First-principles data

According to rev-vdW-DF2, atomic H adsorbed on Al-terminated θ-CuAl2(001) precovered with 10.9 N per nm² (surface cell area 1.46 nm²) (remark: the surface itself rearranges; may include a further rebuilding of the surface) has a shortest bond from adsorbate H to surface Al of 1.78 Å and a shortest bond from adsorbate H to surface Cu of 1.78 Å. According to r²SCAN+rVV10, SiH4 on clean α-Al2O3(1-102) (undissociated, 0.82 molecules/nm²) has a shortest bond from adsorbate H to surface Al of 1.80 Å, a shortest bond from adsorbate Si to surface O of 1.70 Å and a largest change in Si-H bond length on adsorption of 0.209 Å.